the gas-phase dissociative electron attachment e⁻ + TiCl3(dmp) → TiCl3 + dmp⁻, dmp: 3-dimethylaminopropyl by r2SCAN-D4//ωB97X-D3(BJ) (remark: not checked against measurements) => minimum energy thermochemically required for the reaction at 0 K 2.90 eV
beta-gallium oxide, iron-aluminum pair (Fe_{Ga}–Al_{Ga}), charge 0, spin 5/2, on the Ga site with 6 O at a mean 2.00 Å and the Ga site with 6 O at a mean 2.00 Å, about C1 symmetry, nucleus: Fe with 6 O at 1.96 to 2.14 Å, part of the defect and with the most spin by PBEsol on HSE06 geometries (remark: transition-metal guests' couplings missed their lab check; the orbital term is left out, and may be large) => ⁵⁷Fe Fermi contact coupling -16.2 MHz, anisotropic ⁵⁷Fe hyperfine coupling constant b (A∥ = a + 2b) 0.16 MHz
an extra B atom in amorphous TaN, in one cell, at the most stable site, with nearby atoms Ta 2.20, Ta 2.28, Ta 2.28, Ta 2.32, Ta 2.36, Ta 2.41 Å away by r2SCAN meta-GGA (remark: a most stable site has a host atom moved to another place, and a lower one may have been missed; a learned potential made the glass) => net Bader charge of the boron atom -1.68 e, approximate partial atomic volume of boron 6.2 Å3, largest shift in a host atom's position (one nitrogen atom) 3.16 angstrom
IGZO in P2/m, monoclinic, zinc-tin pair (Zn_{Ga}–Sn_{Ga}), Ga and Zn ordered in rows, charge +1, spin 1/2, about C1 symmetry, nucleus: In with 6 O at 2.15 to 2.23 Å, 4.64 Å from the atom with the most spin by HSE06 hybrid DFT => NQCC of ¹¹⁵In 186 MHz, EFG asymmetry parameter η 0.54, spin density integrated over the atom's Voronoi cell 0.000 electrons, atomic s spin population ρ_s (PAW sphere) -0.001 electrons, atomic d spin population ρ_d (PAW sphere) 0.001 electrons
C on O's site with added H near the interface of amorphous SiO2 on amorphous InGaZnO4, 1.7 Å into the amorphous InGaZnO4 from interface 1 by r2SCAN meta-GGA (remark: one site in one model; a metastable level in HSE06; includes a wider rearrangement of the stack; the same calculation in HSE06 missed its lab check) => +2/+1 CTL referenced to the VBM of amorphous InGaZnO4 1.41 eV
GaAs (F-43m) with Sn on 3.12% of the As sites (6.9×10²⁰ cm⁻³), periodic array of neutral dopants, at the undoped r2SCAN lattice, no spin-orbit coupling by LAK on r2SCAN geometries (remark: the same calculation in HSE06 missed its lab check) => calculated bandgap shift upon doping, measured between the host-like band edges -0.197 eV
zinc-blende cadmium telluride in F-43m, cubic, arsenic on the tellurium site, overall spin moment 1 μB when the defect charge is 0, 0 μB when it is -1 by HISS (remark: one charge is never the lowest (negative U); from an extrapolated curve; such barriers missed their lab check, and real ones can be far lower) => Marcus barrier for conduction-band electron capture by the 0 charge state 0.83 eV, classical hole-capture energy barrier from the crossing of the configuration-coordinate curves, initial charge -1 0.00 eV, Marcus hole-capture barrier, q = -1 0.01 eV
fragmentation of surface-bound SiH3N(CH3)2 into N(CH3)2 and SiH3 adsorbates on Si-terminated Mo3Si(110) after preadsorption of 16.3 × 10¹⁴ O atoms/cm², slab area 1.35 × 10⁻¹⁴ cm² per cell by harmonic transition-state theory on optB88-vdW//rev-vdW-DF2 (remark: the same calculation in rev-vdW-DF2 missed its lab check on clean surfaces' barriers; the surface itself rearranges; the layer rearranges into a lower form than its reference; it may split as it lands; the barrier may be too high, as the path starts above the reactants' lowest state; counts from the reactant's rearranged layer; the top may be too high, as its layer is in a higher form than the reactant's; the search may have missed a lower arrangement of the layer; may include a further rebuilding of the surface; may be too fast, as any rise to the separated fragments isn't counted) => base-10 logarithm of the forward reaction rate constant in s⁻¹ at 200 °C -13.2, base-10 logarithm of the forward reaction rate constant in s⁻¹ at 300 °C -8.7, base-10 logarithm of the forward reaction rate constant in s⁻¹ at 400 °C -5.5
hydroxylated monoclinic ZrO2(001) with 7.5×10¹⁴ bridging OH/cm², after adsorbing 3.7×10¹⁴ HF/cm², periodic surface cell, 1.07 nm² in area by HSE06//r2SCAN+rVV10 => vacuum-referenced VBM of the slab's upper half -8.21 eV, conduction band edge of the slab's upper half on the absolute (vacuum) scale -2.77 eV
zinc-blende CdS in F-43m, Pb on Cd's site by G0W0@r2SCAN + r2SCAN relaxation energies (remark: spin-orbit coupling matters here, and is left out; not converged with the cell's size; not checked against measurements) => E(2+/1+) - E_VBM 0.57 eV, E(1+/0) - E_VBM 1.04 eV
hydroxylated monoclinic HfO2(-111), with 2.3 terminal OH and 2.3 bridging OH per nm², reaction O-H* + O-SiH(NMe2)2* → (O)2SiH(NMe2)* + HNMe2 (later ligand exchange; following O-H* + SiH(NMe2)3 → O-SiH(NMe2)2* + HNMe2; the grafted Si is bonded to one O of the surface), 1.31 nm² cell by rev-vdW-DF2//r2SCAN+rVV10 (remark: not checked against measurements) => energy of reaction to the separated products at the best site found 0.07 eV
Ge(100)-(2×1), with one H on each dimer atom, Cl atom (bonded to Ge of the surface; one of 2 alike) of reacted Cl2 (split into 2 × Cl (on Ge)), coverage 0.78 per nm² by r2SCAN+rVV10 (remark: other products may be lower) => length of the Cl-Ge bond to the substrate 2.19 angstrom, vertical position with respect to the top non-H surface atom prior to adsorption 1.4 angstrom
Al3InP4 in P-43m, cubic, carbon on the indium site, ordered alloy by r2SCAN with HSE06 band edges (remark: a charge may not be stable; this method missed its lab check on levels) => ZPL for capture of a valence-band hole (initial charge state 0) 1.59 eV, relaxation energy for hole capture in charge state 0 0.69 eV, mean phonon energy ħω for hole capture at q = 0 22 meV, lower bound on the HR factor for hole capture at charge 0 31.1, classical barrier for nonradiative hole capture in charge state 0 0.29 eV, emission bandwidth at 300 K for hole capture by a center of charge 0 0.46 eV
(0001)-oriented β-Si3N4 with surface concentrations of 6.0 × 10¹⁴ OH/cm² and 6.0 × 10¹⁴ NH/cm², Cl atom (bonded to Al; accepting an H bond from N, accepting 2 H bonds from O) of intact adsorbed AlMe2Cl, surface concentration Γ = 0.67 nm⁻² by PBEsol ΔSCF on r2SCAN+rVV10 geometries (remark: its lab check passed, but had no case like this; the surface is metastable, as it has a lower form; a bond of the surface opens) => Cl 2p3/2 core ionization energy (relative to the vacuum level of the surface with no adsorbate, calibrated using one experimental peak) 203.86 eV
interstitial O near the interface of ZrO2/SiO2 on Si(001), 0.9 Å into the amorphous SiO2 from interface 1, the upper (001) face of Si against SiO2, bonded to 2 Si at charge +1, bonded to 2 Si at charge -2 by HSE06 hybrid DFT (remark: one site in one model; its rebonding leaves an atom further out short of a bond; the defect moves or rebonds away from this site) => net spin magnetic moment in charge state 0 0.00 μ_B, O–Si bond length, the shortest bond of the O atom, in charge state 0 1.627 angstrom, IAO charge of the O atom, charge state 0 -0.92 e, Hirshfeld spin moment of the Si atom carrying the most spin, charge state 0 -0.17 μ_B
hydroxylated α-Al2O3(0001), with 15.3 bridging OH per nm², reaction O-H* + LaCp3 → O-La(C5H5)2* + CpH (first ligand exchange), 1.37 nm² cell by r2SCAN+rVV10 (remark: not checked against measurements; a ligand has slipped in that state) => reactant adsorption energy (negative if bound) -1.47 eV